the aqueous cleavage of the Si-H bond of Si-H at a corner of a ten-atom cage cut from silicon and capped with H, as on a (111) face (a cluster model of silicon) by water (helped by NH3) (microsolvated by 3 extra waters, 1 mol/L etchant, associative route) was studied in LC-ωPBE-D3(BJ)/SMD//B3LYP-D4 (remark: this method missed its lab check; in ωB97M-V/SMD it lies below a neighboring minimum, so is no barrier from that side), where its Gibbs free energy of TS3 (H transfer) relative to the separated reactants at 25 °C equals 97.8 kJ/mol.
Within ωB97M-V/SMD//B3LYP-D4, aqueous-phase rupture of the W–O linkage in WO2(OH)-OWO2OH, a cluster mimicking WO3, by HF2⁻ in the presence of NH4⁺ (via initial addition of the incoming ligand to the metal, 1 M etchant as a preformed complex, 3 added explicit waters) (remark: this method missed its lab check; the vibrations don't confirm a saddle; includes the metal's uptake of water; the metal may hold too few waters; forms with a further bridge, which can be much lower, were left out) is found to have a Gibbs free energy of TS3 (W-O bond cleavage) relative to the separated reactants at 25 °C of -51.4 kJ/mol.
aqueous-phase scission of the gallium–arsenic bond in Ga(OH)2(H2O)-AsH2 (a molecular model for GaAs) by HCl (via initial addition of the incoming ligand to the metal, 1 M etchant as a preformed complex, 3 added explicit waters) was studied in ωB97M-V/SMD//B3LYP-D4 (remark: this method missed its lab check; in ωB97M-V/SMD it lies below a neighboring minimum, so is no barrier from that side; includes the metal's uptake of water; the metal may hold too few waters), where its Gibbs free energy of TS3 (Ga-As bond cleavage) relative to the separated reactants at 25 °C equals -21.2 kJ/mol.
hydrolytic cleavage of the silicon–carbon bond of the low-k organosilicate model compound Si(OH)3-CH3 by H3O⁺ in aqueous acid (1 further explicit water, etchant at 1 mol/L, dissociative path) was studied in ωB97M-V/C-PCM//B3LYP-D4 (remark: this method missed its lab check; no saddle was found, so a constrained structure stands in for it; with so few waters the separated reactants lie too high, so the etchant seems too reactive), where its ΔG‡ of TS3 for Si–O formation with H transfer at 25 °C, measured from the separated reactants equals 140.2 kJ/mol.
the Si-O hydrolysis step in acidic wet etching of SiO2 (modeled by the SiF3-OSiH3 cluster) with aqueous H3O⁺ (+1 explicit H2O, [etchant] = 1 M, associative route) was studied in PBE0-D3(BJ)/SMD//B3LYP-D4 (remark: this method missed its lab check; in ωB97M-V/SMD it lies below a neighboring minimum, so is no barrier from that side; with so few waters the separated reactants lie too high, so the etchant seems too reactive), where its Gibbs free energy of TS3 (Si-O bond cleavage) relative to the separated reactants at 25 °C equals 83.5 kJ/mol.
the Si-Ge hydrolysis step in acidic wet etching of SiGe (modeled by the Si(OH)3-GeH3 cluster) with aqueous H3O⁺ (microsolvated by 3 extra waters, 1 mol/L etchant, associative route) was studied in ωB97M-V/SMD//B3LYP-D4 (remark: this method missed its lab check; in ωB97M-V/SMD it lies below a neighboring minimum, so is no barrier from that side; probably too high, as the hydronium must stay beside the bond), where its relative free energy of TS3 (3 H transfers, 25 °C, isolated reactants = 0) equals 101.2 kJ/mol.
Si–Si bond rupture on H₂O attack in aqueous medium (silicon represented by the cluster Si(SiH3)F2–SiH3) (+6 explicit H2O, pure H2O, associative) was studied in PBE0-D3(BJ)/SMD//B3LYP-D4 (remark: this method missed its lab check; in ωB97M-V/SMD it lies below a neighboring minimum, so is no barrier from that side), where its relative free energy of TS3 (2 H transfers, 25 °C, isolated reactants = 0) equals 56.5 kJ/mol.
Within ωB97M-V/SMD//B3LYP-D4, the aqueous cleavage of the Si-Si bond of SiF-Si at a corner of a ten-atom cage cut from silicon and capped with H, as on a (111) face (a cluster model of silicon) by acid hydrolysis with H3O⁺ (microsolvated by 3 extra waters, 1 mol/L etchant, associative route) (remark: this method missed its lab check; in ωB97M-V/SMD it lies below a neighboring minimum, so is no barrier from that side; probably too high, as the hydronium must stay beside the bond) is found to have a relative free energy of TS3 (2 H transfers, 25 °C, isolated reactants = 0) of 161.8 kJ/mol.
Within DLPNO-CCSD(T)/CBS//B3LYP-D4 plus ωB97M-V/SMD solvation, the wet-etch step in which aqueous HF2⁻ breaks the Si-O bond of the SiO2 cluster model Si(OSiH3)F2-OSiH3 (microsolvated by 2 extra waters, 1 mol/L etchant, associative route) (remark: this method missed its lab check; in ωB97M-V/SMD it lies below a neighboring minimum, so is no barrier from that side) is found to have a Gibbs free energy of TS3 (H transfer) relative to the separated reactants at 25 °C of 28.2 kJ/mol.